DFT results

HSE06 predicts that chalcopyrite ZnSnP2 in I-42d has a theoretical E_g^dir of 1.727 eV and a median energy of optical transitions of 5.038 eV. As measured, ZnSnP2 (I-42d) has a band gap of 1.45 eV (chalcopyrite, 300 K, direct, undoped).
MACE-MPA-0 (machine-learned potential) gives Cr6GaGe in Pm-3 (+2.4% isotropic strain within the (001) plane) an E_strain of 18.36 meV per atom and an avg. in-plane stress (+ = tension) of 9.626 GPa.
HSE03+SOC gives BaCuSO in Pmmm a V/N of 20.2 Å^3/atom.
LDA predicts that La2RhPt3Sn4 in P-4m2 (under 6 GPa pressure) has an average DOS within approximately ±0.2 eV of the Fermi level of 0.639 states/eV per atom.
r²SCAN gives Li4OBr2 in I4/mmm (-1% isotropic strain within the (110) plane) a m_e* of 0.46 mₑ.
r2SCAN+rVV10 predicts that Ge3Bi2Te6 in R-3m (shear strain of +5.4% between the [1-100] and [0001] directions) has a directional harmonic mean hole mass ⟨1/m_h*⟩⁻¹ of 0.166 mₑ, an E_strain of 3.139 meV per atom and a shear stress τ of 0.168 GPa.
GGA-PBEsol predicts that LiBa2AuAs2 in P-6m2 has an average DOS within approximately ±0.2 eV of the Fermi level of 0.025 states/eV per atom, a polycrystalline shear modulus in the Voigt-Reuss-Hill approximation of 31.70 GPa, a Hill-averaged Young's modulus of 78.37 GPa, a C11 of 106.2 GPa, a C12 of 34.01 GPa and a C13 of 26.81 GPa.
r²SCAN predicts that MgCd2Te3 in Cc (+1% [010] uniaxial strain) has a theoretical VBM–CBM gap of 1.74 eV.
r²SCAN predicts that FeAs in I41md has a reflectance at 589 nm of 53.12 %, a RI at 589 nm of 3.013, a RI at 193 nm of 1.306 and an optical extinction coefficient at a wavelength of 193 nm of 2.496.
r²SCAN gives PdNi3 in I4/mmm a speed of sound (shear waves, polycrystal) of 2.949 km s⁻¹ and a Debye temperature from elastic constants of 432.3 K.
r²SCAN predicts that ordered AgCl0.5I0.5 in P3m1 (+1.5% [11-20] uniaxial strain) has a V/N of 31.0 Å^3/atom.
r²SCAN gives Ti5FeZn4 in P4/mmm (remark: doubtful) a V/N of 15.0 Å^3/atom.
PET-OMat-S (machine-learned potential) predicts that Co5Pt2Ni in R3m has a formation energy of 0.02 eV atom⁻¹.
r²SCAN predicts that Ba2CaCu2Tl2O8 in I4/mmm (+1.6% [100] uniaxial strain) has an average DOS within approximately ±0.4 eV of the Fermi level of 0.139 states/eV per atom, an E_strain of 1.266 meV per atom and a uniaxial normal stress (compression negative) of 1.965 GPa.
Stillinger-Weber (force field) gives Cd4Zn2S3Te3 in Cm a V/N of 27.0 Å^3/atom.
optB86b-vdW gives Ru2Nb2C3 in C2/m an average DOS within approximately ±0.2 eV of the Fermi level of 0.378 states/eV per atom.